DFT results

Calculations on Y$_3$Si$_2$O$_8$Cl (Pnma) with DFT-r2SCAN yield a formation energy of -3.5 eV/atom.

Calculations on GdIrSn (P-62m) with DFT-r2SCAN yield a shear modulus of 41 GPa and a Young's modulus of 110 GPa.

With r²SCAN+U, we obtain for AlMoO$_4$ (Cmmm) a volume of 10 Å³/atom.

Calculations on Y$_2$WO$_6$ (yttrium oxytungstate) (C2/m) with DFT-r2SCAN yield a shear modulus of 40.4 GPa and a Young's modulus of 109 GPa.

Calculations on La$_4$B$_7$C$_9$ (Imm2) with DFT-PBE yield a net magnetic moment of 0.0 μB/atom.

With DFT-r2SCAN, we obtain for TlPt$_2$S$_3$ (P-3m1) a formation energy of -0.5 eV/atom.

With DFT-r2SCAN, we obtain for La$_5$Ni$_2$Sn (Cmcm) a net magnetic moment of 0.0 μB/atom.

Calculations on Cs$_2$Te (cesium telluride) (P4$_2$/mnm) with DFT-r2SCAN yield a volume of 73 Å³/atom.

With r²SCAN+rVV10, we obtain for RbPd$_4$S$_2$ (Cmmm) (remark: the magnetic order is undecided) a largest atomic moment of 0.08 μB, a magnetisation of 0.04 T, a size of the spin polarisation at Fermi level of 10 % and a lead of parallel spins over the best other order of 1 meV per magnetic atom.

With DFT-HSE06, we obtain for Ba2ZnF6 (Cmce) a volume of 15 Å³/atom.

Calculations on KZn2PS (I4mm) (gap: G0W0, wavelength: 589, thickness: 500) with r²SCAN with independent particles and G0W0's gap yield a spread of the onset of absorption between polarisations of 0.40 eV, an absorption coefficient at 589 nm of 0.00 per μm, a limiting solar efficiency of a film 500 nm thick of 2.4 %, an electronic permittivity by independent particles of 5.59 and a Abbe number of 14.3.

Calculations on CsBe$_3$SeI$_5$ (C222$_1$) with r²SCAN+rVV10 yield a volume of 34 Å³/atom.

Calculations on K$_2$LaIO$_6$ (Fm-3m) with DFT-PBE yield a volume of 16 Å³/atom.

With r²SCAN+U, we obtain for LuUCl8 (I-4) a formation energy of -2.0 eV/atom.

With r²SCAN+rVV10, we obtain for Ba$_2$LaAs$_2$ (R-3m) a net magnetic moment of 0.0 μB/atom.

With DFT-r2SCAN, we obtain for beta-BaZn$_2$P$_2$ a density of 5.15 g/cm³, an energy above competing phases of 25 meV/atom and a cohesive energy of 3.17 eV/atom.